First-principles data

Crystal; Case; Theory; Remark; Result
amorphous oxide with a metal composition of In:Ga:Zn = 2:3:1; O atom (neighbours In at 2.08 Å (which has 6 O), In at 2.09 Å (6 O), In at 2.14 Å (6 O)), defect-free, quenched sample 7, 1 eV broadening, energy scale calibrated to ZnO's measured peak; r2SCAN with half a core hole; "not checked against measurements; a learned potential made the glass"; "cross section at the 1st of 2 maxima in the O K-edge NEXAFS spectrum 1.46 Mb; oxygen K-edge photoabsorption cross section at peak 2 of 2 0.91 Mb"
amorphous GaZnO_x (Ga/Zn = 1/2); "O atom (neighbours Ga at 1.83 Å (which has 4 O), Ga at 1.95 Å (5 O), Zn at 2.14 Å (4 O), Zn at 2.37 Å (5 O); 2.97 Å from the defect) at an O vacancy (charge +2; the missing O was bonded to 2 Ga and 1 Zn; nearest metals Zn at 2.8 Å, Ga at 2.9 Å, Ga at 3.0 Å, Zn at 3.0 Å and Ga at 3.3 Å), 1 eV broadening, energy scale calibrated to ZnO's measured peak"; LAK with a full core hole on r2SCAN geometries; "not checked against measurements; a learned potential made the glass; includes a lasting rearrangement of the glass"; "cross section at the 1st of 2 maxima in the O K-edge NEXAFS spectrum 1.28 Mb; oxygen K-edge photoabsorption cross section at peak 2 of 2 0.48 Mb"
amorphous InGaZnO4 (cooled at 270 K/ps); "O atom (of a hydroxyl; neighbours Ga at 1.88 Å (which has 4 O), In at 2.24 Å (6 O), Zn at 2.25 Å (5 O); H at 1.001 Å; 1.0 Å from the defect) at interstitial H (charge +1; as a hydroxyl; nearest metals Ga at 2.3 Å, Ga at 2.7 Å, Zn at 2.7 Å, In at 2.8 Å and Zn at 3.0 Å), 1 eV broadening, energy scale calibrated to ZnO's measured peak"; r2SCAN with a full core hole; "not checked against measurements; a learned potential made the glass"; "cross section at the 1st of 3 maxima in the O K-edge NEXAFS spectrum 0.94 Mb; oxygen K-edge photoabsorption cross section at peak 2 of 3 1.64 Mb; O K-edge XANES intensity at the top of peak 3 of 3 (as a cross section) 0.83 Mb"
amorphous GaZnO_x (Ga/Zn = 1/1); O atom (neighbours Ga at 1.83 Å (which has 4 O), Ga at 1.83 Å (4 O), Zn at 1.99 Å (4 O)), defect-free, quenched sample 4, 1 eV broadening, energy scale calibrated to ZnO's measured peak; LAK with a full core hole on r2SCAN geometries; "not checked against measurements; a learned potential made the glass"; "cross section at the 1st of 2 maxima in the O K-edge NEXAFS spectrum 1.02 Mb; oxygen K-edge photoabsorption cross section at peak 2 of 2 0.82 Mb"
amorphous In-Ga oxide (In:Ga = 1:5); "O atom (of a hydroxyl; neighbours Ga at 2.19 Å (which has 6 O), In at 2.25 Å (5 O), In at 2.31 Å (6 O); H at 0.971 Å; 0.97 Å from the defect) at interstitial H (charge +1; as a hydroxyl; nearest metals Ga at 2.5 Å, In at 2.6 Å, Ga at 2.6 Å, In at 2.6 Å and Ga at 2.7 Å), 1 eV broadening, energy scale calibrated to ZnO's measured peak"; LAK with a full core hole on r2SCAN geometries; "not checked against measurements; a learned potential made the glass"; "cross section at the 1st of 3 maxima in the O K-edge NEXAFS spectrum 1.47 Mb; oxygen K-edge photoabsorption cross section at peak 2 of 3 0.85 Mb; O K-edge XANES intensity at the top of peak 3 of 3 (as a cross section) 0.61 Mb"
amorphous In-Ga-Zn oxide (In:Ga:Zn = 1:2:1); O atom (neighbours Ga at 1.90 Å (which has 4 O), Zn at 1.99 Å (4 O), Zn at 2.00 Å (5 O), In at 2.19 Å (5 O)), defect-free, quenched sample 5, rearranged to a lower form, 1 eV broadening, energy scale calibrated to ZnO's measured peak; r2SCAN with a full core hole; "not checked against measurements; a learned potential made the glass"; "cross section at the 1st of 2 maxima in the O K-edge NEXAFS spectrum 1.36 Mb; oxygen K-edge photoabsorption cross section at peak 2 of 2 0.61 Mb"
amorphous oxide with a metal composition of In:Ga:Zn = 2:1:1; O atom (neighbours Ga at 1.86 Å (which has 4 O), In at 2.10 Å (5 O), Zn at 2.12 Å (4 O), In at 2.53 Å (6 O)), defect-free, quenched sample 6, 1 eV broadening, energy scale calibrated to ZnO's measured peak; r2SCAN with a full core hole; "not checked against measurements; a learned potential made the glass"; "cross section at the 1st of 4 maxima in the O K-edge NEXAFS spectrum 1.00 Mb; oxygen K-edge photoabsorption cross section at peak 2 of 4 0.82 Mb; O K-edge XANES intensity at the top of peak 3 of 4 (as a cross section) 0.85 Mb; O K-edge absorption cross section at the 4th of 4 peaks 0.46 Mb"
amorphous InZnO_x (In/Zn = 5/1); O atom (neighbours Zn at 1.93 Å (which has 4 O), In at 2.05 Å (5 O), In at 2.13 Å (6 O)), defect-free, quenched sample 5, 1 eV broadening, energy scale calibrated to ZnO's measured peak; LAK with a full core hole on r2SCAN geometries; "not checked against measurements; a learned potential made the glass"; "cross section at the 1st of 3 maxima in the O K-edge NEXAFS spectrum 1.02 Mb; oxygen K-edge photoabsorption cross section at peak 2 of 3 0.66 Mb; O K-edge XANES intensity at the top of peak 3 of 3 (as a cross section) 0.59 Mb"